Computed values

compound; space group; case; method; remark; result
a-In–Ga–Zn–O with cation ratio In:Ga:Zn = 10:1:1; -; "In atom (with a share of the trapped electrons; neighbours O at 2.16, 2.23, 2.33 and 2.55 Å; nearest metal In at 3.20 Å; 3.32 Å from the defect) at interstitial H (charge -1; as a hydroxyl; nearest metals In at 2.5 Å, In at 2.8 Å, In at 2.8 Å, Ga at 2.8 Å and Zn at 2.9 Å)"; HSE06 on r2SCAN geometries; "such values missed their lab check, which had only other elements; a learned potential made the glass; it may ionize in a larger cell; metals trap two of the electrons, and in HSE06 such forms are almost never as stable as charge +1; includes a lasting rearrangement of the glass"; "indium-115 quadrupolar coupling C_Q -311 MHz; electric field gradient asymmetry parameter 0.51"
clean (0001) facet of Ru; -; "(cyclopentadienyl)tris(dimethylamido)hafnium adsorbed on a full inhibitor layer of hexafluoroacetylacetone (enol) (bound by Hhfac → C5HO2F6* + ½ H2; 2.5 per nm²), less one molecule per cell,, 1.57 nm² of surface per supercell"; r2SCAN+rVV10; not checked against measurements; adsorption energy of the intact molecule, negative when bound -2.55 eV
F in place of O at the head-to-tail 90° domain wall on (101) in tetragonal PbTiO3; -; charge +1, defect at (0.5, 0.5, 0) of the non-polar parent's cell, one defect per 89 Å² of wall; HSE06 on r2SCAN+rVV10 geometries; "not checked against measurements; the periodic cell distorts the wall's potential step; uncorrected for its images' field, which can attract the wall"; "defect–domain-wall binding energy (positive = attractive) 0.240 eV; energy difference between the two domains (absolute value) 0.006 eV"
CuAl2; I4/mcm; off-center S on Al's site; LAK + defect scattering theory; not checked against measurements; orientationally averaged specific residual resistivity (dilute limit) 12.2 μΩ cm per at.%
amorphous HfO2 surface with an OH density of 6.7 nm⁻²; -; "reaction MoO2Cl2 → MoO2Cl* + Cl* at a full inhibitor layer of ethanol (bound by EtOH + OH* → C2H5O* + H2O; 5.9 per nm²), 1.19 nm² slab cell, gas phase at 10 Pa"; transition-state theory on HSE06-D3(BJ)//r2SCAN+rVV10; "not checked against measurements; one patch of a glass that a learned potential made; with estimated vibrations"; log k (base 10, k in s⁻¹) for the surface reaction from the adsorbed state at 400 °C 4.0
amorphous InGaZnO4 (cooled at 3 K/ps); -; "In atom (neighbours O at 2.09, 2.11, 2.11, 2.16 and 2.39 Å; nearest metal Zn at 3.13 Å; 3.92 Å from the defect) at interstitial H (charge +1; as a hydroxyl; nearest metals Zn at 2.3 Å, Ga at 2.4 Å, Zn at 2.4 Å, In at 2.6 Å and Zn at 2.7 Å)"; LAK ΔSCF on r2SCAN geometries; "not checked against measurements; a learned potential made the glass; without the cell's charged background, about 0.2 eV higher per unit of positive charge"; indium 3d core-level binding energy minus its mean value in the film without defects 0.37 eV
single Ru adatom on the Cu(111) surface whose outermost layer is one-quarter Au; -; -; transition-state theory on r2SCAN+rVV10; "not checked against measurements; the added element's arrangement is assumed"; "hopping rate per path in the easiest direction at 25 °C 7.9e+06 s⁻¹; hopping rate per path in the easiest direction at 100 °C 1e+08 s⁻¹; hopping rate per path in the easiest direction at 250 °C 1.9e+09 s⁻¹; hopping rate per path in the easiest direction at 400 °C 9.9e+09 s⁻¹"
hydroxylated m-ZrO2(001) (7.5 bridging OH nm⁻²); -; "reaction O-H* + O-Hf(NEtMe)3* → (O)2Hf(NEtMe)2* + HNEtMe (later ligand exchange; following O-H* + Hf(NEtMe)4 → O-Hf(NEtMe)3* + HNEtMe; the grafted Hf is bonded to two O and one OH of the surface), slab model with a 1.07 nm² lateral cell"; r2SCAN+rVV10; -; "TS distance between the H and N atoms that become bonded 1.54 Å; R(O-H) in the transition-state geometry, bond broken 1.09 Å; R(Hf-N) in the transition-state geometry, bond broken 2.20 Å; lower bound on ν_imag at the transition state 434 cm^-1"
an extra Cu atom in organosilicate glass (SiCOH) with CH2 as a quarter of its bridges; -; charge 0, mean over cells' lowest sites; r2SCAN; "not checked against measurements; the glass is a bond-switching model"; "solution energy relative to bulk Cu 3.20 eV; solution energy relative to an isolated Cu atom -0.69 eV"
amorphous In-Ga-Zn oxide (In:Ga:Zn = 1:3:2); -; O atom (neighbours Ga at 1.87 Å (which has 4 O), Ga at 1.87 Å (4 O), Ga at 1.88 Å (4 O)), defect-free, quenched sample 4, 1 eV broadening, energy scale calibrated to ZnO's measured peak; r2SCAN with a full core hole; "such values missed their lab check; a learned potential made the glass"; "rising-edge energy at 0.25 Mb in the O K-edge absorption spectrum 533.22 eV; O K-edge absorption centroid position in the 528–548 eV window 538.82 eV; O K-edge NEXAFS peak position (1st of 2) 535.8 eV; photon energy of O K-edge absorption peak 2 of 2 538.0 eV"
α-cristobalite SiO2(101) with single silanols (one OH per surface Si) at 4.9 per nm²; -; "reaction O-WF5* + AlHMe2 → O-WHF4* + AlMe2F (ligand swap with a co-reactant; following O-H* + WF6 → O-WF5* + HF; the grafted W is bonded to one O of the surface), slab model with a 1.63 nm² lateral cell"; transition-state theory on RPBE//r2SCAN+rVV10; "not checked against measurements; the products lie above the transition state"; "log10 of the gas-surface reaction rate in s⁻¹ per free site at a reactant gas pressure of 1 Torr and 200 °C -5.2; log10 of the gas-surface reaction rate in s⁻¹ per free site at a reactant gas pressure of 1 Torr and 300 °C -4.5; log10 of the gas-surface reaction rate in s⁻¹ per free site at a reactant gas pressure of 1 Torr and 400 °C -3.9; log k (base 10, s⁻¹) referenced to the adsorbed state, T = 100 °C 1.0; log k (base 10, s⁻¹) referenced to the adsorbed state, T = 200 °C 3.3; log k (base 10, s⁻¹) referenced to the adsorbed state, T = 300 °C 4.9"
cleavage of the Si–N bond of the silicon nitride cluster model Si(OH)3-NH2 by H2SO4 in aqueous solution; -; associative route in 1 M pre-associated etchant with 3 extra explicit solvent waters; LC-ωPBE-D3(BJ)/SMD//B3LYP-D4; this method missed its lab check; "Gibbs free energy of the reactant complex relative to the separated reactants at 25 °C -17.6 kJ mol⁻¹; Gibbs energy of the addition intermediate at 25 °C measured from the isolated reactants -37.0 kJ mol⁻¹; free energy of the second transition state (Si–N bond breaking and 2 hydrogen transfers) with respect to the isolated reactants at 25 °C -3.7 kJ mol⁻¹; G(product complex) − G(separated reactants) at 25 °C -79.9 kJ mol⁻¹"
gas-phase reaction SiF2(CH3)2 → SiF(CH2)(CH3) + HF; -; -; PBE0-D3(BJ); "the same calculation in ωB97M-V missed its lab check on main-group barriers; the saddle lies below the separated products"; "activation enthalpy at 298 K (one step) 356.2 kJ mol⁻¹; activation entropy at 298 K and 1 bar (one step) 14 J/(mol K)"
tungsten disilicide (WSi2); I4/mmm; free-standing 1.36 nm thick (110) film, 6 ML thick; r2SCAN; this method missed its lab check on elements' work functions; work function 4.24 eV
YAG (YAG); -; zirconium substituting for aluminum (ZrAl), 16a site, CN = 6 (O), d_avg = 1.92 Å; HSE06; "less sure for a partly filled d or f shell; a lower state may be missing; a charge may not be stable; the host's gap may be too narrow; this method missed its lab check"; "(0/+) defect level above the top of the valence band 5.85 eV; (0/+) defect level below the bottom of the conduction band 0.45 eV"
amorphous In-Ga-Zn oxide (In:Ga:Zn = 1:1:2); -; "In atom (with a share of the trapped electrons; neighbours O at 2.16, 2.23, 2.34 and 2.62 Å; nearest metal Zn at 2.73 Å; 3.13 Å from the defect) at interstitial H (charge -1; as a hydroxyl; nearest metals Zn at 2.4 Å, Ga at 2.6 Å, Ga at 2.7 Å, Zn at 3.0 Å and Ga at 3.0 Å)"; r2SCAN; "such values missed their lab check, which had only other elements; a learned potential made the glass; metals trap two of the electrons, and in HSE06 such forms are almost never as stable as charge +1"; "indium-115 quadrupolar coupling C_Q -407 MHz; electric field gradient asymmetry parameter 0.29"
cubic cadmium sulfide; F-43m; interstitial aluminum (Al_i); HSE06; this charge state isn't settled; nearest-neighbour Al–S distance, charge state +3 2.28 Å
CaMgSi2O6 glass; -; reaction Mg-O + H2O → Mg-OH + H-O of one molecule with one Mg-O bond, at one 2.01 Å bond picked as typical, with the attacked Mg bonded to 6 O, and the leaving O to 1 Si, 2 Mg and 1 Ca at angles of 100°, 110° and 126° to the bond; rev-vdW-DF2 on r2SCAN+rVV10 geometries; "not checked against measurements; a learned potential made the glass; other bonds change too; the search is unsure in glasses with a metal"; pre-reaction complex (PRC) formation energy from the free gas molecule and the empty glass host 0.23 eV
RuAl(110) (clean surface); -; "Cl atom (in Cl4Ta; bonded to Ta, and to Ru of the surface) of reacted TaCl5 (split into Cl4Ta (on Al and Ru) and Cl (on Al and Ru)), areal coverage of 1.00 per square nanometer"; r2SCAN+rVV10; other products may be lower; "bond distance R(Cl–Ta) 2.41 Å; length of the Cl-Ru bond to the substrate 2.43 Å; vertical position with respect to the top non-H surface atom prior to adsorption 2.6 Å"
amorphous Ga-Zn oxide (Ga:Zn = 5:1); -; "O atom (bonded to 2 Ga and 2 Zn; to 2 Ga and 1 Zn without the defect; 3.70 Å from the defect) at an O vacancy holding one H (charge -1; as H on metal; the missing O was bonded to 2 Ga and 1 Zn; nearest metals Ga at 1.2 Å, Ga at 1.8 Å, Zn at 2.5 Å, Ga at 3.3 Å and Ga at 3.3 Å)"; LAK on r2SCAN geometries; "such values missed their lab check; a learned potential made the glass; metals trap two of the electrons, and in HSE06 such forms are almost never as stable as charge +1"; nuclear quadrupole coupling constant C_Q of ¹⁷O -2.19 MHz
the gas-phase dissociation HfF4(C2H4)⁺ (in loosely held pieces) → HfF3(C2H4)⁺ + F; -; -; ωB97M-V//ωB97X-D3(BJ); not checked against measurements; energy of dissociation at 0 K 3.02 eV
Al_Ga + H near the interface of amorphous SiO2 on amorphous InGaZnO4; -; a-InGaZnO4 side of interface 1, d = 6.4 Å; HSE06; "one site in one model; not checked against measurements"; ΔE of the passivation reaction with H2 molecules as reference, EF = midgap of a-InGaZnO4 (ΔE < 0 exothermic) -1.96 eV
aluminum (Al); Fm-3m; (100) equi-biaxial tensile straining with free Poisson relaxation perpendicular to the plane; r2SCAN; -; "ΔV/V0 at 9.5% biaxial strain 8.4 %; ΔV/V0 at 10% biaxial strain 8.0 %"
gaseous HfCp(OH)⁺; -; doublet, cation of: (cyclopentadienyl)(hydroxo)hafnium; ωB97X-D3(BJ); -; "Hirshfeld partial charge on hafnium 0.89 e; net Hirshfeld charge on the C₅H₅ ligand 0.22 e; Hirshfeld charge on the OH ligand -0.12 e; net Hirshfeld spin population at the Hf site 0.88; Hirshfeld ρ_spin(Cp) 0.11; spin population (Hirshfeld) of the hydroxido ligand 0.01"
gaseous WO2(OMe); -; name: methoxodioxotungsten; CCSD(T)//ωB97X-D3(BJ); not checked against measurements; "vertical ionisation energy (VIE) 9.22 eV; AIE 8.67 eV; EA (vertical) 1.85 eV; EA (adiabatic) 2.10 eV; anion vertical detachment energy 2.20 eV"
HF on fluorinated α-Al2O3(0001), bridging F density 15.3 × 10¹⁴ cm⁻²; -; associative (non-dissociative) adsorption at 0.73 nm⁻²; r2SCAN+rVV10; -; "adsorbate net charge from Bader analysis -0.01 e; shift in the local vacuum level above the surface upon adsorption 0.45 eV"
bixbyite In2O3; Ia-3; Co on In's site, in its lowest form at each charge; HSE06; "the supercell may bias an open shell's anisotropy; not checked against measurements"; "lowest principal value of the force dipole tensor at defect charge q = 0 (positive when it dilates the crystal) -9.4 eV; second-largest principal component of the elastic dipole tensor for charge state 0 (positive if the defect expands the lattice) -8.0 eV; maximum eigenvalue of the elastic dipole tensor Pij for q = 0 (positive = expansive) -7.4 eV"
adsorbed AlI2 on Al-terminated Al3Ta(110); -; -; rev-vdW-DF2; this method missed its lab check; E_form (ref. Al(s), HI(g), H2(g)) -3.35 eV
uncovered (111) face of iridium; -; "Cl atom (bonded to Hf, and to Ir of the surface; one of 3 alike) of intact adsorbed HfCl4, areal coverage of 0.98 per square nanometer"; RPBE ΔSCF on r2SCAN+rVV10 geometries; its lab check passed, but had no case like this; binding energy Eb of the chlorine 2p3/2 level with respect to the Fermi energy after calibration to one experimental line 198.40 eV
dissociative electron ionisation of an isolated HfH2Cl2 molecule into HfHCl2⁺, atomic hydrogen and 2 outgoing electrons; -; -; ωB97M-V//ωB97X-D3(BJ); not checked against measurements; Eth (thermochemical, 0 K) 10.90 eV
the gas-phase dissociative ionization e⁻ + FeCpH → FeCp + H⁺ + 2 e⁻; -; -; PBE0-D3(BJ)//ωB97X-D3(BJ); "not checked against measurements; a ground state's spin is unsure"; Eth (thermochemical, 0 K) 16.65 eV
bare TiN(100); -; isopropanol adsorbed, 1.16 nm² cell; r2SCAN+rVV10; its electronic state is in doubt; "shortest distance from the molecule's O to the surface's Ti 2.26 Å; shortest distance from the molecule's H to the surface's N 2.25 Å; net Bader charge on the adsorbed molecule -0.03 e"